First-principles data

interstitial hydrogen in amorphous indium gallium oxide (In:Ga = 2:1), charge -1, as a hydroxyl whose O is bonded to Ga at 1.98 Å, In at 2.28 Å, In at 2.30 Å, with the next O 1.62 Å from H by r²SCAN (remark: a learned potential made the glass; this method's wavenumbers just missed their lab check) → O-H stretching mode frequency (harmonic) 2878 cm^-1, O–H bond length 1.009 Å, q_Bader(H) 0.63 e
interstitial H in amorphous In-Ga-Zn oxide (In:Ga:Zn = 4:1:1), charge -1, as a hydroxyl whose O is bonded to Zn at 2.10 Å, In at 2.25 Å, In at 2.28 Å, with the next O 2.21 Å from H by r²SCAN (remark: a learned potential made the glass; this method's wavenumbers just missed their lab check) → O-H stretching mode frequency (harmonic) 3624 cm^-1, O–H bond length 0.973 Å, q_Bader(H) 0.55 e
interstitial hydrogen in amorphous indium gallium oxide (In:Ga = 1:2), charge -1, as a hydroxyl whose O is bonded to Ga at 1.96 Å, In at 2.18 Å, In at 2.60 Å, with the next O 2.08 Å from H by r²SCAN (remark: a learned potential made the glass; this method's wavenumbers just missed their lab check) → O-H stretching mode frequency (harmonic) 3507 cm^-1, O–H bond length 0.979 Å, q_Bader(H) 0.62 e
a-In-Ga-Zn-O (In:Ga:Zn = 1:1:2) containing an H_i defect, charge -1, as a hydroxyl whose O is bonded to Ga at 1.87 Å, Zn at 1.94 Å, with the next O 1.67 Å from H by r²SCAN (remark: a learned potential made the glass; this method's wavenumbers just missed their lab check) → O-H stretching mode frequency (harmonic) 2985 cm^-1, O–H bond length 1.002 Å, q_Bader(H) 0.63 e
H interstitial defect in a low-density amorphous InGaZnO4 network (5.53 g cm⁻³), charge +1, as a hydroxyl whose O is bonded to Zn at 1.88 Å, Zn at 1.93 Å, with the next O 1.64 Å from H by r²SCAN (remark: a learned potential made the glass; this method's wavenumbers just missed their lab check) → O-H stretching mode frequency (harmonic) 3199 cm^-1, O–H bond length 0.989 Å, q_Bader(H) 0.63 e
interstitial hydrogen in amorphous gallium zinc oxide (Ga:Zn = 1:1), charge -1, as a hydroxyl whose O is bonded to Ga at 1.91 Å, Zn at 1.97 Å, with the next O 2.39 Å from H by r²SCAN (remark: a learned potential made the glass; this method's wavenumbers just missed their lab check) → O-H stretching mode frequency (harmonic) 3672 cm^-1, O–H bond length 0.970 Å, q_Bader(H) 0.59 e
interstitial hydrogen in amorphous indium gallium oxide (In:Ga = 1:5), charge +1, as a hydroxyl whose O is bonded to Ga at 1.84 Å, Ga at 1.86 Å, with the next O 1.42 Å from H by r²SCAN (remark: a learned potential made the glass; this method's wavenumbers just missed their lab check) → O-H stretching mode frequency (harmonic) 2114 cm^-1, O–H bond length 1.054 Å, q_Bader(H) 0.63 e
interstitial H in amorphous In-Ga-Sn-Zn oxide (In:Ga:Sn:Zn = 2:1:1:2), charge +1, as a hydroxyl whose O is bonded to Zn at 2.03 Å, Zn at 2.08 Å, Sn at 2.23 Å, with the next O 2.29 Å from H by r²SCAN (remark: a learned potential made the glass; this method's wavenumbers just missed their lab check) → O-H stretching mode frequency (harmonic) 3627 cm^-1, O–H bond length 0.972 Å, q_Bader(H) 0.59 e
a-In-Ga-Zn-O (In:Ga:Zn = 1:3:6) containing an H_i defect, charge +1, as a hydroxyl whose O is bonded to Zn at 2.02 Å, Zn at 2.08 Å, In at 2.46 Å, with the next O 1.76 Å from H by r²SCAN (remark: a learned potential made the glass; this method's wavenumbers just missed their lab check) → O-H stretching mode frequency (harmonic) 3265 cm^-1, O–H bond length 0.989 Å, q_Bader(H) 0.59 e
interstitial hydrogen in amorphous indium gallium oxide (In:Ga = 1:1), charge +1, as a hydroxyl whose O is bonded to In at 2.06 Å, In at 2.15 Å, with the next O 1.66 Å from H by r²SCAN (remark: a learned potential made the glass; this method's wavenumbers just missed their lab check) → O-H stretching mode frequency (harmonic) 3041 cm^-1, O–H bond length 0.997 Å, q_Bader(H) 0.62 e
interstitial hydrogen in amorphous indium zinc oxide (In:Zn = 1:5), charge +1, as a hydroxyl whose O is bonded to Zn at 1.99 Å, Zn at 2.00 Å, In at 2.19 Å, with the next O 1.54 Å from H by r²SCAN (remark: a learned potential made the glass; this method's wavenumbers just missed their lab check) → O-H stretching mode frequency (harmonic) 2765 cm^-1, O–H bond length 1.011 Å, q_Bader(H) 0.63 e
interstitial H in amorphous In-Ga-Zn oxide (In:Ga:Zn = 2:1:3), charge +1, as a hydroxyl whose O is bonded to Zn at 2.10 Å, In at 2.24 Å, In at 2.30 Å, with the next O 1.91 Å from H by r²SCAN (remark: a learned potential made the glass; this method's wavenumbers just missed their lab check) → O-H stretching mode frequency (harmonic) 3367 cm^-1, O–H bond length 0.984 Å, q_Bader(H) 0.58 e
interstitial H in amorphous Ga-Zn oxide (Ga:Zn = 5:1), charge +1, as a hydroxyl whose O is bonded to Ga at 2.00 Å, Ga at 2.03 Å, Ga at 2.08 Å, with the next O 1.59 Å from H by r²SCAN (remark: a learned potential made the glass; this method's wavenumbers just missed their lab check) → O-H stretching mode frequency (harmonic) 2975 cm^-1, O–H bond length 1.000 Å, q_Bader(H) 0.64 e
a-In-Ga-Zn-O (In:Ga:Zn = 3:1:1) containing an H_i defect, charge -1, as a hydroxyl whose O is bonded to In at 2.24 Å, In at 2.31 Å, In at 2.65 Å, with the next O 1.83 Å from H by r²SCAN (remark: a learned potential made the glass; this method's wavenumbers just missed their lab check) → O-H stretching mode frequency (harmonic) 3489 cm^-1, O–H bond length 0.979 Å, q_Bader(H) 0.59 e
interstitial H in amorphous In-Ga-Zn oxide (In:Ga:Zn = 3:2:1), charge -1, as a hydroxyl whose O is bonded to Zn at 2.01 Å, Zn at 2.09 Å, Zn at 2.40 Å, with the next O 2.2 Å from H by r²SCAN (remark: a learned potential made the glass; this method's wavenumbers just missed their lab check) → O-H stretching mode frequency (harmonic) 3727 cm^-1, O–H bond length 0.965 Å, q_Bader(H) 0.57 e
a-In-Ga-Zn-O (In:Ga:Zn = 3:1:2) containing an H_i defect, charge +1, as a hydroxyl whose O is bonded to In at 2.32 Å, In at 2.34 Å, In at 2.36 Å, with the next O 2.37 Å from H by r²SCAN (remark: a learned potential made the glass; this method's wavenumbers just missed their lab check) → O-H stretching mode frequency (harmonic) 3671 cm^-1, O–H bond length 0.972 Å, q_Bader(H) 0.57 e
interstitial hydrogen in amorphous indium gallium oxide (In:Ga = 3:1), charge +1, as a hydroxyl whose O is bonded to In at 2.11 Å, In at 2.13 Å, In at 2.44 Å, with the next O 2.13 Å from H by r²SCAN (remark: a learned potential made the glass; this method's wavenumbers just missed their lab check) → O-H stretching mode frequency (harmonic) 3519 cm^-1, O–H bond length 0.979 Å, q_Bader(H) 0.62 e
interstitial H in amorphous Ga-Zn oxide (Ga:Zn = 2:1), charge -1, as a hydroxyl whose O is bonded to Ga at 1.87 Å, Ga at 2.03 Å, with the next O 2.38 Å from H by r²SCAN (remark: a learned potential made the glass; this method's wavenumbers just missed their lab check) → O-H stretching mode frequency (harmonic) 3647 cm^-1, O–H bond length 0.971 Å, q_Bader(H) 0.60 e
H_i in a-In2O3, charge +1, as a hydroxyl whose O is bonded to In at 2.20 Å, In at 2.21 Å, In at 2.62 Å, with the next O 1.71 Å from H by r²SCAN (remark: a learned potential made the glass; this method's wavenumbers just missed their lab check) → O-H stretching mode frequency (harmonic) 3140 cm^-1, O–H bond length 0.995 Å, q_Bader(H) 0.61 e
interstitial H in amorphous In-Ga-Zn oxide (In:Ga:Zn = 4:2:3), charge -1, as a hydroxyl whose O is bonded to Zn at 1.93 Å, Zn at 2.20 Å, In at 2.37 Å, with the next O 1.76 Å from H by r²SCAN (remark: a learned potential made the glass; this method's wavenumbers just missed their lab check) → O-H stretching mode frequency (harmonic) 3153 cm^-1, O–H bond length 0.994 Å, q_Bader(H) 0.61 e
interstitial hydrogen in amorphous gallium zinc oxide (Ga:Zn = 1:2), charge -1, as a hydroxyl whose O is bonded to Ga at 1.94 Å, Zn at 2.04 Å, Zn at 2.10 Å, with the next O 2.09 Å from H by r²SCAN (remark: a learned potential made the glass; this method's wavenumbers just missed their lab check) → O-H stretching mode frequency (harmonic) 3447 cm^-1, O–H bond length 0.983 Å, q_Bader(H) 0.61 e
a-In-Ga-Zn-O (In:Ga:Zn = 5:1:6) containing an H_i defect, charge +1, as a hydroxyl whose O is bonded to Zn at 2.06 Å, Zn at 2.11 Å, In at 2.25 Å, with the next O 1.63 Å from H by r²SCAN (remark: a learned potential made the glass; this method's wavenumbers just missed their lab check) → O-H stretching mode frequency (harmonic) 2999 cm^-1, O–H bond length 1.001 Å, q_Bader(H) 0.61 e
interstitial H in amorphous In-Ga-Sn oxide (In:Ga:Sn = 4:1:1), charge +1, as a hydroxyl whose O is bonded to In at 2.21 Å, In at 2.29 Å, In at 2.34 Å, with the next O 2.1 Å from H by r²SCAN (remark: a learned potential made the glass; this method's wavenumbers just missed their lab check) → O-H stretching mode frequency (harmonic) 3516 cm^-1, O–H bond length 0.979 Å, q_Bader(H) 0.60 e
H_i in a-Ga2O3, charge -1, as a hydroxyl whose O is bonded to Ga at 1.85 Å, Ga at 2.10 Å, with the next O 1.8 Å from H by r²SCAN (remark: a learned potential made the glass; this method's wavenumbers just missed their lab check) → O-H stretching mode frequency (harmonic) 3438 cm^-1, O–H bond length 0.978 Å, q_Bader(H) 0.61 e
a-In-Ga-Zn-O (In:Ga:Zn = 2:2:1) containing an H_i defect, charge -1, as a hydroxyl whose O is bonded to Zn at 1.91 Å, Ga at 1.98 Å, Zn at 2.46 Å, with the next O 1.62 Å from H by r²SCAN (remark: a learned potential made the glass; this method's wavenumbers just missed their lab check) → O-H stretching mode frequency (harmonic) 3054 cm^-1, O–H bond length 0.995 Å, q_Bader(H) 0.61 e